DFT results

(101) surface of α-cristobalite SiO₂ with a single-silanol density of 4.9 nm⁻², O atom (in CH3AlClO3; bonded to H and O; accepting an H bond from O, donating an H bond to O) of the adsorbed product of the step O-AlMeCl* + O3 → O-AlCl(CH2-OOOH)* (earlier: AlMe2Cl monomer binds at O-H and loses Me as CH4), adsorption density 0.61 nm⁻² | r2SCAN+rVV10 (remark: the product may have lower forms) | bond distance R(O–H): 0.98 Å | d_O-O: 1.47 Å | hydrogen-bond distance to the H of the donor O–H group: 1.49 Å | r(H···O) as hydrogen-bond donor: 2.05 Å | height along the surface normal, measured from the adsorbate-free slab's topmost heavy atom: 1.3 Å
a-HfO₂ (6.7 OH/nm²), surface O atom (bonded to H and Hf, and to Hf of the adsorbate; donating an H bond to O; 1.4 Å below the adsorbate-free surface's top heavy atom) beside the adsorbed product of the step O-H* + O-HfCl3* → (O)2HfCl2* + HCl (earlier: HfCl4 binds at O-H and loses Cl as HCl), adsorption density 0.84 nm⁻² | r2SCAN+rVV10 (remark: one small patch, and a learned potential made the glass; the product may have lower forms) | bond distance R(O–H): 0.97 Å | bond distance R(O–Hf): 2.13 Å | r(O_surf–Hf_ads): 2.12 Å | r(H···O) as hydrogen-bond donor: 2.18 Å